r2SCAN+rVV10 predicts that a single Mn adatom on bare NiSi(010), in the setting Pnma, whose b is the shortest axis (remark: the thin slab distorts; the surface is metastable, as it has a lower form) has a shortest distance to an Si atom at the most stable adsorption site of 2.42 Å, a height h at the preferred adsorption site, above the top atom of the clean surface of 0.89 Å, a Bader charge at the lowest-energy site of 0.66 e and a Hirshfeld spin moment (absolute value) of the adsorbed atom at its global-minimum adsorption site of 4.10 μ_B.